Calculated properties

GeSe2, sheet, two layers, parallel, Se over a deeper Se | r2SCAN+D3(BJ) | conduction band minimum below the vacuum level: 5.80 eV
ordered GaTe<sub>0.5</sub>Se<sub>0.5</sub>, 2D sheet, parallel-stacked bilayer, Te on top of Se | HSE06 (remark: doubtful) | conduction band minimum below the vacuum level: 4.22 eV